Computed values

1. the reaction Rh(C2H4)2(Cp)* → Rh(C2H4)2* + (Cp)* on Rh(211) precovered with 7.9 NH per nm², 1.78 nm² cell: rev-vdW-DF2 breaking Rh-C bond distance at the TS 2.38 Å, ν‡ (magnitude of the imaginary frequency, fixed slab) 50 1/cm, net Bader charge on the adsorbate in the activated complex -0.42 e, zero-point energy correction to the forward activation energy -0.10 eV